DFT results

When bismuth phosphide (space group R3m) is calculated with DFT-PBE, the volume is 26 A^3/atom.

We ran DFT-PBE on SiC (space group P3m1) and found that its E_form is 0.0 eV per atom. In experiments on SiC (phase not stated), the formation enthalpy is -65.3 kJ/mol, or -0.338 eV/atom (298 K).

We ran SevenNet-l3i5 (machine-learned potential) on SrCaTi2O6 (space group P4/mmm) and found that its E_form is -3.1 eV per atom.

We ran B3LYP on Cd7S4Se3 (space group R3m) and found that its computed E_g^dir is 1.819 eV.

When BaSrTi2O6 (space group R3m) (-2% biaxial strain in the (0001) plane) is calculated with rigid-ion Morse (force field) (remark: doubtful), the E_strained − E_unstrained is 12.33 meV per atom and the average in-plane normal stress (+ tensile, − compressive) is -8.239 GPa.

When K2HgAs (space group P63/mmc) is calculated with PET-MAD-S 1.6 (machine-learned potential), the volume is 31 A^3/atom.

We ran DFT-PBEsol on Al2GeSiO7 (space group Cm) (remark: doubtful) and found that its unit-cell edge length a is 6.353 Å.

We ran DFT (r2SCAN) on germanium carbide (space group P3m1) (-3% biaxial strain in the (0001) plane) and found that its lowest ω_opt(Γ) (< 0 if imaginary) is 106.3 1/cm.